DFT-HSE06 run on monoclinic ZrO2 (P2_1/c), beryllium dopant on a zirconium site, net spin 1 μB at charge -1 and 0 μB at charge -2 (remark: it has rearranged away from the named sites; one charge is never the lowest (negative U); the host also self-traps holes; such energies were too low in their lab check) finished: vertical photoionization energy (hole release from charge -1) = 2.50 eV
DFT-r2SCAN run on monoclinic HfO2, nickel interstitial, net spin 1 μB at charge +1 and 0 μB at charge 0 (remark: a lower electronic state was found; such energies were too low in their lab check) finished: vertical photoionization energy (electron release from charge 0) = 2.87 eV
HISS run on cubic Y2O3 (Ia-3), Cu on Y's site, on the Y site with 6 O neighbours at a mean 2.28 Å, net spin 2 μB at charge +2 and 1 μB at charge +1 (remark: the same atoms are lower as another defect; the host also self-traps holes; such values missed their lab check) finished: vertical photoionization energy (hole release from charge +2) = 2.34 eV
DFT-r2SCAN run on bixbyite In2O3 (Ia-3), Mg on In's site next to a vacancy of In, on the In site with 6 O neighbours at a mean 2.18 Å and the In site with 6 O neighbours at a mean 2.19 Å, net spin 0 μB at charge -2 and 1 μB at charge -3, in a metastable form at charge -2 (remark: one charge is never the lowest (negative U); a lower electronic state was found; the pair isn't bound at some charges; such energies were too low in their lab check) finished: vertical photoionization energy (electron release from charge -3) = 1.52 eV
DFT-HSE06 run on cubic GaP, antimony dopant on a gallium site, net spin 0 μB at charge 0 and 1 μB at charge -1 (remark: such energies were too low in their lab check) finished: vertical photoionization energy (electron release from charge -1) = 0.38 eV, vertical emission energy if radiative (hole capture at charge -1) = 1.87 eV
DFT-r2SCAN run on β-Ga2O3, complex formed by a sulfur dopant on an oxygen site and a vacant gallium site, on the Ga site with 4 O neighbours at a mean 1.84 Å and the O site with 3 Ga neighbours at a mean 1.87 Å, net spin 1 μB at charge 0 and 0 μB at charge -1 (remark: the same atoms are lower as another defect; such energies were too low in their lab check) finished: vertical photoionization energy (electron release from charge -1) = 1.90 eV
HISS run on InGaZnO4 (P2/m), complex formed by a tin dopant on an indium site and interstitial oxygen, with its cations ordered, on the In site with 6 O neighbours at a mean 2.19 Å, net spin 1 μB at charge 0 and 0 μB at charge -1 (remark: one charge is never the lowest (negative U); it has rearranged away from the named sites; the pair isn't bound at some charges; such values missed their lab check) finished: vertical photoionization energy (electron release from charge -1) = 2.46 eV, vertical emission energy if radiative (hole capture at charge -1) = 1.58 eV
DD-r²SCAN run on ordered Hf0.5Zr0.5O2 (Pc), complex formed by a scandium dopant on a hafnium site and the hydrogen interstitial, net spin 0 μB at charge 0 and 1 μB at charge -1 (remark: one charge is never the lowest (negative U); such values missed their lab check) finished: vertical photoionization energy (electron release from charge -1) = 1.72 eV